Simulation summary

Crystal & Method & Central-atom-to-ligand Bi-Br distance [angstrom] & Partial charge on the central Bi from IAO population analysis [e] & Q$_{Bader}$ of the central Bi [e] \\
\hline
gaseous BiBr2 & PBE0-D3(BJ) & 2.575 & 0.62 & 0.92 \\